First-principles data

| Formula | Symmetry | Theory | Largest long-lived d-shell local moment in the paramagnetic state [μB] | Instantaneous d-shell moment (maximum over sites) [μB] |
|---|---|---|---|---|
| K₂Ag₂TiSe₄ | C222, orthorhombic | PBEsol+DMFT | 0.056 | 1.518 |